Simulation summary

Task: estimate the ωB97M-V/SMD//B3LYP-D4 result for H$_3$O⁺-assisted cleavage of the Si–O bond by H$_3$PO$_4$ in water for the Si(OSiH$_3$)F$_2$-OSiH$_3$ cluster model of SiO$_2$ (3 extra explicit H2O, [preassociated etchant] = 1 M, associative mechanism) (remark: this method missed its lab check).
Answer: ΔE(TS3, Si–O cleavage) relative to isolated reactants -8.7 kJ/mol and electronic energy ΔE of the product complex referenced to the free reactants -22.1 kJ/mol